Computed values

Compound & Symmetry & System & Theory & Remark & Result \\
\hline
reaction ReCl₅(g) + Si₂H₆(g) → Re(SiH₃)Cl₄(g) + SiH₃Cl(g) & - & - & PBE0-D3(BJ)//ωB97X-D3(BJ) & not checked against measurements; strong spin-orbit coupling is left out & heat of reaction ΔH at 298 K -55.5 kJ/mol \\
reaction Ti(N(CH3)2)3(Cp)* → Ti(N(CH3)2)3* + (Cp)* on Si/Ti-terminated C54-TiSi2(131) (axes a < b < c) & - & - & r²SCAN+rVV10//rev-vdW-DF2 & this method puts whole depositions too far uphill; an adsorbate's ring lies on the surface, and has nearly left its metal & reaction energy for separately adsorbed reactants and products -2.89 eV \\
wurtzite AlN & P63mc & Mn on Al's site, net spin 2 μB at charge +2 and 3 μB at charge +1 & HSE06 + one-dimensional multiphonon theory & other routes probably dominate; such values missed their lab check badly, and real capture can be far faster & direct multiphonon hole capture cross-section at 300 K, charge state +1 1e-21 cm²; direct multiphonon hole capture cross-section at 150 K, charge state +1 1.3e-22 cm²; direct multiphonon hole capture cross-section at 450 K, charge state +1 2.3e-21 cm²; hole trapping coefficient at 300 K via direct multiphonon emission, trap charge state +1 prior to capture 9.3e-15 cm³/s; activation energy of the hole capture cross section near 300 K for charge state +1 0.06 eV \\
a-In–Ga–Zn–O with cation ratio In:Ga:Zn = 2:1:3 & - & O atom (bonded to 1 In and 2 Ga; 3.36 Å from the defect) at an O vacancy holding two H (charge +2; as one H on metal and a hydroxyl; the missing O was bonded to 3 In and 1 Zn; nearest metals In at 2.1 Å, In at 2.1 Å, Zn at 2.5 Å, In at 2.6 Å and Zn at 3.2 Å) & HSE06 on r²SCAN geometries & such values missed their lab check; a learned potential made the glass & nuclear quadrupole coupling constant C_Q of ¹⁷O 5.13 MHz \\
gaseous CH2Br2 & - & name: dibromomethane & binary-encounter-Bethe (BEB) theory on G0W0 levels//ωB97X-D3(BJ) & not checked against measurements & electron energy at the ionization cross section maximum 64 eV \\
the reactant complex of the gas-phase protolysis Ru(EtCp)(dmpd) + HCOOH → Ru(HCOO)(dmpd) + EtCpH & - & singlet; EtCpH: 1-ethylcyclopentadiene, dmpd: 2,4-dimethylpentadienyl & ωB97X-D3(BJ) & - & scissile Ru–C bond distance 2.17 Å; ruthenium-carbon bond order from Mayer analysis for the bond that the reaction breaks 2.28; scissile H–O bond distance 0.99 Å; hydrogen-oxygen bond order from Mayer analysis for the bond that the reaction breaks 0.86; d(Ru–O) for the bond formed by the reaction 3.51 Å; Mayer bond order of the new Ru–O bond made by the reaction 0.00 \\
a single Bi adatom at an A step (with a square microfacet) of Cu(111) & - & - & transition-state theory on r²SCAN+rVV10 & this method missed its lab check on barriers; the prefactor is assumed, and may be tenfold off & exchange rate per path for step descent at 25 °C 1.4e+08 s⁻¹; exchange rate per path for step descent at 100 °C 8.3e+08 s⁻¹; exchange rate per path for step descent at 250 °C 6.5e+09 s⁻¹; exchange rate per path for step descent at 400 °C 2e+10 s⁻¹ \\
clean, distorted cubic TaN(100) surface & - & surface Ta atom (bonded to 5 N, and to Cl of the adsorbate; 0.5 Å below the adsorbate-free surface's top heavy atom; one of 4 alike) beside reacted GeCl4 (split into Cl2Ge (on Ta) and 2 × Cl (on Ta)), 0.65 nm⁻² coverage & PBEsol ΔSCF on r²SCAN+rVV10 geometries & its lab check passed, but had no case like this; the thin slab distorts; the surface is metastable, as it has a lower form; the slab is probably too thin, so it may be 0.4 eV off; its calibration, in a metal, may not carry over; other products may be lower & Ta 4f7/2 BE (vs. E_F, one-point calibration to experiment) 23.88 eV \\
additional B atom in a-Ti₆₀Ni₄₀ & - & in one cell, at the most stable site, with nearby atoms Ni 2.17, Ti 2.33, Ti 2.34, Ti 2.38, Ti 2.43, Ti 2.43, Ti 2.43, Ti 2.47, Ti 2.97 Å away, without zero-point energy & RPBE on rescaled r²SCAN geometries & not checked against measurements; a site's energy may be too low, if the glass itself settled; a most stable site has a host atom moved to another place, and a lower one may have been missed; a learned potential made the glass & E_sol per atom at the most stable site, α-rhombohedral B reference -1.17 eV \\
zinc-blende InP & F-43m, No. 216 & Be_In–Si_In center, charge 0, Cs symmetry, local vibrational mode: the 7th highest of 12 found about its light atoms, mostly of atoms other than the defect's Be and Si, in a phonon gap & r2SCAN meta-GGA & its lab check passed, but had no case like this; further local modes may be missing; the cell may be too small & ν_harm 271 cm^-1 \\
a-In–Ga–Zn–O with cation ratio In:Ga:Zn = 2:3:1 & - & Ga atom (bonded to 5 O; 3.25 Å from the defect) at an O vacancy (charge 0; the missing O was bonded to 2 In and 2 Ga; nearest metals Ga at 1.6 Å, In at 1.8 Å, In at 2.5 Å, Ga at 2.8 Å and Zn at 2.9 Å) & r2SCAN meta-GGA & such values missed their lab check; a learned potential made the glass & ⁷¹Ga C_Q -16.6 MHz; electric field gradient asymmetry parameter 0.77 \\
Si-terminated IrSi(011) surface with one Si atom at 4.5 Å depth replaced by Ir & - & lattice constants ordered b < a < c & r²SCAN+rVV10 on rescaled rev-vdW-DF2 geometries & the same calculation in rev-vdW-DF2 missed its lab check on pure metals; a whole plane shifted sideways, so it may depend on the slab's size & formation energy of substitutional Ir on the Si site (referenced to the elemental solids) 3.37 eV \\
adsorbate-free Mo(110) & - & Si atom (bonded to 2 H, and to 4 Mo of the surface) of intact adsorbed SiH2, 0.89 nm⁻² coverage & RPBE ΔSCF on r²SCAN+rVV10 geometries & its lab check passed, but had no case like this; at best metastable, as a reacted form is lower & Si 2p3/2 BE (vs. E_F, one-point calibration to experiment) 99.19 eV \\
zinc-blende GaAs & F-43m & As on Ga's site next to Ga on As's site, charge 0, atom: As with 4 Ga at 2.44 to 2.49 Å, 3.9 Å from the defect & r2SCAN meta-GGA & - & ground-state Bader charge of As -0.67 e; defect-induced change in the Bader charge on arsenic 0.00 e \\
Ta₂C & P-3m1, No. 164 & Auᵢ center & PBEsol on r²SCAN geometries & not checked against measurements & E_sol(Au) vs. bulk Au 6.55 eV \\
a-InGaO (In:Ga = 1:1) & - & In atom (neighbours O at 2.05, 2.10, 2.18, 2.25 and 2.30 Å; nearest metal Ga at 3.29 Å; 3.49 Å from the defect) at an O vacancy (charge +2; the missing O was bonded to 3 Ga; nearest metals Ga at 2.2 Å, Ga at 2.2 Å, Ga at 2.8 Å, Ga at 2.9 Å and Ga at 3.5 Å) & LAK on r²SCAN geometries & such values missed their lab check, which had only other elements; a learned potential made the glass & ¹¹⁵In quadrupolar coupling constant C_Q 149 MHz; electric field gradient asymmetry parameter 0.40 \\